Computed values

We ran r²SCAN+rVV10//rev-vdW-DF2 on an adlayer of tmeda on Ni/Si-terminated NiSi(010) (axes b < a < c) (1.16 nm² cell, tmeda: tetramethylethylenediamine) (remark: not checked against measurements; a wider cell binds a lone adsorbate more strongly) and found that its mean adsorption energy per adsorbate (negative if bound) (0.9 per nm²) is -1.88 eV. We ran HISS on a defect of charge +2 consisting of holes self-trapped as a peroxide in an amorphous oxide of indium, gallium and zinc in the atomic ratio 1:3:2 (in a few-Å radius around an O site at the VB edge, original nearest neighbors Ga 1.82 Å, Zn 1.91 Å, Zn 2.07 Å) (remark: a learned potential made the glass; not checked against measurements, and a related check on crystals missed; a single hole may be bound too weakly; one site in one model) and found that its effective correlation energy U is -1.02 eV. We ran transition-state theory on RPBE//r²SCAN+rVV10 on the reaction GeH4(g) → GeH3* + H* (dissociative adsorption) at the two atoms of one dimer (bare Si and bare Si) on clean Si(001)-2×1 with a single Ga atom at the nearest non-bonded equivalent surface site (2.36 nm² supercell) (remark: r2SCAN+rVV10 missed its lab check on barriers) and found that its log10 of the rate of crossing the barrier in s⁻¹ (from the gas at 1 Torr, per free site, 400 °C) is -0.4, its log10 of the rate of crossing the barrier in s⁻¹ (from the gas at 1 Torr, per free site, 600 °C) is 0.4, its log10 of the rate of crossing the barrier in s⁻¹ (from the gas at 1 Torr, per free site, 800 °C) is 0.9 and its log10 of the rate of crossing the barrier in s⁻¹ (from the gas at 1 Torr, per free site, 1000 °C) is 1.3. We ran r2SCAN on a cobalt substitutional on indium in ordered In0.125Al0.875N (Cm, monoclinic) (ordered alloy) (remark: this charge state isn't settled) and found that its Bader charge of the Co atom (defect charge +1) is 1.45 e. When an O vacancy holding one H (charge 0; as H on metal; the missing O was bonded to 3 Ga; nearest metals Ga at 1.6 Å, Ga at 1.7 Å, Ga at 1.9 Å, Zn at 3.2 Å and Ga at 3.3 Å) in amorphous Ga-Zn-O with Ga:Zn = 5:1 is calculated with HSE06 (remark: not checked against measurements; a learned potential made the glass), the energy relative to the mean of the two neighbouring charge states (positive if this form is never stable) is 0.93 eV. We ran HSE06 + one-dimensional multiphonon theory on a native silicon interstitial in 4H-silicon carbide (spin state with total moment 1 μB for defect charge +1 and 0 μB for defect charge 0) (remark: a lower state was found; one charge is never the lowest (negative U); from an extrapolated curve; other routes probably dominate; such values missed their lab check badly, and real capture can be far faster) and found that its direct multiphonon capture cross-section at 300 K (hole capture at charge 0) is 3.6e-23 cm², its direct multiphonon capture cross-section at 150 K (hole capture at charge 0) is 2.4e-23 cm², its direct multiphonon capture cross-section at 450 K (hole capture at charge 0) is 9.9e-23 cm², its direct multiphonon capture coefficient at 300 K (hole capture at charge 0) is 3.3e-16 cm³/s and its activation energy of the capture cross-section near 300 K (hole capture at charge 0) is 0.04 eV. When aqueous-phase Si–N bond cleavage by H2O, aided by ethylenediamine, in the SiN_x model cluster Si(NH2)2F-NHSiH3 (3 additional explicit water molecules, 1 M etchant, associative mechanism) is calculated with ωB97M-V/SMD//B3LYP-D4 (remark: this method missed its lab check), the Gibbs energy of the third intermediate relative to the separated reactants (adduct, 25 °C) is 16.1 kJ/mol and the Gibbs energy of the product complex relative to the separated reactants (25 °C) is -40.0 kJ/mol. We ran DD-r²SCAN on a vacancy–hafnium defect pair (V_O–Hf_Si) in α-quartz silica (total magnetic moment 0 μB for q = +2 and 1 μB for q = +1, metastable configuration at q = +2) (remark: one charge is never the lowest (negative U); such values missed their lab check) and found that its relaxation energy (charge +2, from the geometry of charge +1) is 4.08 eV and its relaxation energy (charge +1, from the geometry of charge +2) is 1.68 eV.